Calculated properties

formula; symmetry; case; theory; remark; electron effective mass [m₀]
N; P63/mmc; -; rev-vdW-DF2; -; 1.80
C14H12O8S4; P-1; +1.2% uniaxial strain along [100]; rVV10; doubtful; 3.32
Al2Si2O7; Fd-3m; -; rSCAN; -; 0.39
H4GeNBr3; R3; -; OFR2; -; 0.71
Tl2NaKCl8; I-4; [100] axis strained uniaxially by -3%; r2SCAN meta-GGA; -; 0.58
LaPbPSe; R3m; -; HSE06 hybrid DFT; -; 0.50
SnHf2S2Se4; P3m1; at 3 GPa; GLLB-SC; -; 0.44
BiBa4Te2Br; I4/mmm; -; MS-B86bl; doubtful; 0.40
SnZrHfO6; P3m1; -; r2SCAN meta-GGA; -; 0.76
C6HI2N3O6; C2; at 1.5 GPa; r2SCAN meta-GGA; -; 3.21
tetragonal CHN; -; at 2 GPa; PBEsol+D3(BJ); -; 1.74
ZrSnSe2S2; P-4; at 4.5 GPa; r2SCAN meta-GGA; -; 0.53
ThK4O4; C2/m; -; DFT (PBEsol); -; 0.64
Cs2I3Br; C2/m; -; TASK; doubtful; 1.30
SrKSb; P4/nmm; -; HSE06 hybrid DFT; -; 0.23
HfAg2SSe2; C2/m; -; DFT (PBEsol); -; 0.38
KTlCa2Br6; R3; on the lattice of KTlPb2Br6; r2SCAN meta-GGA; -; 0.78
B7NP6; I-4m2; (001) in-plane biaxial strain of +3%; r2SCAN meta-GGA; -; 0.34
Sn3MgO4; I4mm; [110]–[001] shear strain: +1.2%; rev-vdW-DF2; -; 0.49
Sb2OS2; C2/m; -; OFR2; -; 0.42
BTe; Fmm2; [010]–[100] shear strain: +1.12%; GLLB-SC; doubtful; 0.31
BaSeI; Immm; -; HLE16; doubtful; 1.48
RbZn2Br5; C2; on the lattice of RbZn2I5; WC; -; 0.42
RaMnTeO6; P312; at 6 GPa; DFT (PBEsol); -; 0.87
SnZrSi2O8; I-4; (001) in-plane biaxial strain of -1.5%; mBJ; -; 0.63
C3HClTe3; P21/c; -; r²SCAN+rVV10+SOC; -; 1.54
Mg10N4SeS3; P1; -; r2SCAN meta-GGA; -; 0.25
HgB2GeO6; R-3; (11-20) in-plane biaxial strain of -2.25%; r2SCAN meta-GGA; -; 0.49
Zn4CdMgSe6; P3m1; -; DFT (PBEsol); -; 0.09
Mo2W2SeTe7; P3m1; [1-100] axis strained uniaxially by +1%; rev-vdW-DF2; -; 0.79
HgBr; I4/mmm; lattice fixed to that of HgCl; HLE17; -; 0.36
C10H4Br4N2; Cc; at 4 GPa; HISS; -; 2.12